DFT results

We ran AM05 on a neutral In-on-P antisite (next to 1 Ga and 3 In) in In2Ga2P3Sb [P1] (32-atom cell, from the pure elements) (remark: doubtful: it includes the strain energy of another functional's geometry) and found that its defect formation energy is 2.2 eV.

When neutral antisite P on the Pd sublattice in BaPd4SnP2 [P4/mmm, no. 123] (32-atom cell, μ_i = μ_i(pure element)) is calculated with HSE06 (remark: doubtful: it includes the strain energy of another functional's geometry), the defect formation energy is 0.8 eV.

When the neutral O vacancy in Li2BaTiO4 [I-42m, no. 121] (32-atom cell, μ_i = μ_i(pure element)) is calculated with HSE06 (remark: doubtful: it includes the strain energy of another functional's geometry), the defect formation energy is 6.1 eV.

We ran revTPSS on the neutral N vacancy (next to 4 Ge) in HfGe4SiN8 [R3m, no. 160] (28-atom cell, μ_i = μ_i(pure element)) (remark: doubtful: it includes the strain energy of another functional's geometry) and found that its defect formation energy is 2.5 eV.

When the neutral Fe vacancy (13-fold site) in Fe6BSi2 [P31m, no. 157] (27-atom cell, μ_i = μ_i(pure element)) is calculated with HSE06 (remark: doubtful: it includes the strain energy of another functional's geometry), the defect formation energy is 1.2 eV.

When the neutral Rh vacancy (site 2 of 3) in Rh5Pt2 [I4/mmm, no. 139] (supercell of 35 atoms, under rhodium-rich conditions) is calculated with r²SCAN, the defect formation energy is 1.3 eV.

When the neutral As vacancy (site 3 of 6) in InGa3Al2As6 [P1, no. 1] (24-atom cell, μ_i = μ_i(pure element)) is calculated with r²SCAN, the defect formation energy is 3.7 eV.

When the neutral As vacancy (next to 4 Ga) in InGa3P2As2 [Pmm2, no. 25] (32-atom cell, μ_i = μ_i(pure element)) is calculated with HSE06 (remark: doubtful: it includes the strain energy of another functional's geometry), the defect formation energy is 3.8 eV.

We ran r²SCAN+rVV10 on a neutral interstitial N atom in CrAu3 [I4/mmm, no. 139] (supercell of 32 atoms, under gold-rich conditions) (remark: doubtful: it includes the strain energy of another functional's geometry) and found that its defect formation energy is 2.1 eV.

We ran HSE06 on the neutral N vacancy in Th2NAsO [P3m1, no. 156] (30-atom cell, μ_i = μ_i(pure element)) (remark: doubtful: it includes the strain energy of another functional's geometry) and found that its defect formation energy is 3.7 eV.

When the neutral In vacancy (site 3 of 4) in In2GaP3 [Cm, no. 8] (36-atom cell, μ_i = μ_i(pure element)) is calculated with vdW-DF2 (remark: doubtful: it includes the strain energy of another functional's geometry), the defect formation energy is 2.4 eV.

When the neutral As vacancy in Ba2HgAsSb [P-1, no. 2] (30-atom cell, μ_i = μ_i(pure element)) is calculated with HSE06 (remark: doubtful: it includes the strain energy of another functional's geometry), the defect formation energy is 2.0 eV.

When a neutral S vacancy (next to 2 Ag and 3 Cr) in Ag2Cr3TaS8 [P2/m] (28-atom cell, from the pure elements) is calculated with r²SCAN+rVV10 (remark: not the ground state; doubtful: it includes the strain energy of another functional's geometry), the defect formation energy is 2.6 eV.

When neutral antisite Al on the Ga sublattice (site 3 of 4) in Ga2AlPSb2 [P1, no. 1] (36-atom cell, μ_i = μ_i(pure element)) is calculated with PET-OMAD-S (machine-learned potential), the defect formation energy is -0.2 eV.

We ran rMS-RPBEl on the neutral Se vacancy in Pb2SSe [P4/nmm, no. 129] (32-atom cell, μ_i = μ_i(pure element)) (remark: doubtful: it includes the strain energy of another functional's geometry) and found that its defect formation energy is 1.9 eV.

We ran r²SCAN on a neutral Ir vacancy (8-fold site) in Ir2Ni3Cu3Al8 [P4mm] (32-atom cell, from the pure elements) and found that its defect formation energy is 2.0 eV.